Computed values

Q: What does GFN1-xTB (tight binding) give for Al₃P₂As (P3m1) (-0.5% uniaxial strain along [0001])?
A: The strain energy is 0.208 meV atom⁻¹ and the uniaxial tensile stress (negative in compression) is -0.621 GPa.

Task: estimate the PBE+D3(BJ) result for Sb4S3Te3 (C2/m) (+2% biaxial strain in the (001) plane, other dimensions held).
Answer: strain energy 5.307 meV atom⁻¹ and avg. in-plane stress (+ = tension) 1.435 GPa

Task: estimate the SevenNet-l3i5 (machine-learned potential) result for GeSi3 (Fmm2) (-1% uniaxial strain along [001]).
Answer: strain energy 0.524 meV atom⁻¹ and uniaxial tensile stress (negative in compression) -0.749 GPa

Task: estimate the PET-OMat-S (machine-learned potential) result for diopside (CaMgSi2O6) (C2/c) (-0.75% uniaxial strain along [010]).
Answer: strain energy 0.274 meV atom⁻¹ and uniaxial tensile stress (negative in compression) -1.006 GPa

Task: estimate the DFT-PBEsol result for scandium orthotantalate (Pc) (+2% biaxial strain in the (010) plane, other dimensions held).
Answer: strain energy 9.121 meV atom⁻¹ and avg. in-plane stress (+ = tension) 6.808 GPa

Task: estimate the PET-OMAD-S (machine-learned potential) result for Sn₄SSeTe₂ (P2/m) (-3% biaxial strain in the (001) plane).
Answer: strain energy 7.325 meV atom⁻¹ and avg. in-plane stress (+ = tension) -1.442 GPa

Q: What does LAK give for MnFe₂ (I4/mmm) (-4.5% uniaxial strain along [110]) (remark: doubtful)?
A: The strain energy is -3.704 meV atom⁻¹ and the uniaxial tensile stress (negative in compression) is 1.306 GPa.

Task: estimate the PBE+D3(BJ) result for cuprous tetrachloroaluminate (P2/m) (-1.2% uniaxial strain along [100]).
Answer: strain energy 0.358 meV atom⁻¹ and uniaxial tensile stress (negative in compression) -0.312 GPa

Q: What does PET-OMAD-S (machine-learned potential) give for Ga₃AlP₄ (P-43m) (+3% biaxial strain in the (001) plane, other dimensions held)?
A: The strain energy is 19.03 meV atom⁻¹ and the avg. in-plane stress (+ = tension) is 4.736 GPa.

Task: estimate the PET-OMat-S (machine-learned potential) result for SnGe3Se4 (Cm) (+2.25% shear strain between [001] and [010]).
Answer: strain energy 1.655 meV atom⁻¹ and σ_shear 0.914 GPa

Q: What does RPBE+U give for SrCaTi2O6 (Cmmm) (+2% biaxial strain in the (001) plane, other dimensions held)?
A: The strain energy is 9.953 meV atom⁻¹ and the avg. in-plane stress (+ = tension) is 6.210 GPa.

Q: What does DFT (r2SCAN) give for Cu₂Li₂NCl (Immm) (+1.5% biaxial strain in the (010) plane)?
A: The strain energy is 1.348 meV atom⁻¹ and the avg. in-plane stress (+ = tension) is 0.875 GPa.

Q: What does rigid-ion Morse (force field) give for SnGe₂SiO₈ (C2/m) (-0.5% uniaxial strain along [001])?
A: The strain energy is 0.234 meV atom⁻¹ and the uniaxial tensile stress (negative in compression) is -1.555 GPa.

Task: estimate the CHGNet 0.3.0 (machine-learned potential) result for Zn₅MgSe₆ (P3m1) (+1.6% biaxial strain in the (10-10) plane, other dimensions held).
Answer: strain energy 3.628 meV atom⁻¹ and avg. in-plane stress (+ = tension) 1.607 GPa

Task: estimate the revPBE result for CdHgSSe (R3m) (-1% biaxial strain in the (0001) plane).
Answer: strain energy 1.554 meV atom⁻¹ and avg. in-plane stress (+ = tension) -0.890 GPa

Q: What does rigid-ion Morse (force field) give for CaZrO3 (Cm) (-0.8% biaxial strain in the (010) plane) (remark: doubtful: it relaxed to a cell whose proportions differ from the given one's by over 8%)?
A: The strain energy is 1.174 meV atom⁻¹ and the avg. in-plane stress (+ = tension) is -1.767 GPa.

Task: estimate the DFT-PBE result for Sc₂YLaO₆ (P-6m2) (+2% uniaxial strain along [1-100]).
Answer: strain energy 2.532 meV atom⁻¹ and uniaxial tensile stress (negative in compression) 2.919 GPa

Q: What does MACE-MPA-0 (machine-learned potential) give for calcite-type scandium orthoborate (+3.6% biaxial strain in the (0001) plane, other dimensions held)?
A: The strain energy is 33.49 meV atom⁻¹ and the avg. in-plane stress (+ = tension) is 13.17 GPa.

Q: What does BLYP+D3 give for ZnCdSeTe (Pmm2) (-2.4% biaxial strain in the (100) plane)?
A: The strain energy is 8.430 meV atom⁻¹ and the avg. in-plane stress (+ = tension) is -1.890 GPa.

Q: What does DFT-PBE give for wurtzite copper monochloride (+0.5% biaxial strain in the (0001) plane)?
A: The strain energy is 0.084 meV atom⁻¹ and the avg. in-plane stress (+ = tension) is 0.314 GPa.

Task: estimate the MACE-MPA-0 (machine-learned potential) result for Cd₃SeTe₂ (I-4m2) (+0.8% biaxial strain in the (001) plane).
Answer: strain energy 0.451 meV atom⁻¹ and avg. in-plane stress (+ = tension) 0.260 GPa

Task: estimate the PET-OMat-S (machine-learned potential) result for Ni20B6Sn3 (Fm-3m) (+3% uniaxial strain along [111], other dimensions held).
Answer: strain energy 8.430 meV atom⁻¹ and uniaxial tensile stress (negative in compression) 8.216 GPa

Q: What does DFT (r2SCAN) give for In3GaTe3Se (Immm) (+2.4% uniaxial strain along [100], other dimensions held) (remark: doubtful)?
A: The strain energy is 4.299 meV atom⁻¹.

Task: estimate the PET-OMAD-S+D3(BJ) (machine-learned potential) result for Mo2SSe3 (P3m1) (+1.5% shear strain between [1-100] and [11-20]).
Answer: strain energy 0.934 meV atom⁻¹ and σ_shear 1.098 GPa

Task: estimate the RPBE+D3 result for GaAlNP (Pmc21) (+1.5% biaxial strain in the (001) plane, other dimensions held).
Answer: strain energy 5.849 meV atom⁻¹ and avg. in-plane stress (+ = tension) 3.920 GPa

Q: What does PET-OMat-S+D3(BJ) (machine-learned potential) give for WS2 (P63/mmc) (+2% biaxial strain in the (0001) plane, other dimensions held)?
A: The strain energy is 11.86 meV atom⁻¹ and the avg. in-plane stress (+ = tension) is 5.214 GPa.

Q: What does DFT (r2SCAN) give for LaYO3 (P-3m1) (+3.6% biaxial strain in the (0001) plane)?
A: The strain energy is 25.27 meV atom⁻¹ and the avg. in-plane stress (+ = tension) is 7.069 GPa.

Q: What does DFT-PBEsol give for TlGaTe2 (I4/mcm) (-1.5% uniaxial strain along [001])?
A: The strain energy is 1.302 meV atom⁻¹ and the uniaxial tensile stress (negative in compression) is -0.914 GPa.

Task: estimate the DFT-PBE result for a two-dimensional (2D) nanosheet of MoTiWS₆ (+1% uniaxial strain in its plane, at right angles to a shortest lattice vector).
Answer: strain energy 0.964 meV atom⁻¹ and uniaxial membrane stress (negative in compression) 1.074 N/m

Q: What does DFT-PBE give for AuSbTe₂ (R3m) (-1% biaxial strain in the (0001) plane) (remark: doubtful)?
A: The strain energy is 0.548 meV atom⁻¹.

Q: What does rev-vdW-DF2 give for Mo₃TiS₈ (P-6m2) (-1% biaxial strain in the (0001) plane)?
A: The strain energy is 2.920 meV atom⁻¹ and the avg. in-plane stress (+ = tension) is -2.641 GPa.

Q: What does PET-MAD-S 1.6 (machine-learned potential) give for thallium monochloride (Fm-3m) (+0.75% shear strain between [110] and [001])?
A: The strain energy is 0.018 meV atom⁻¹ and the σ_shear is 0.018 GPa.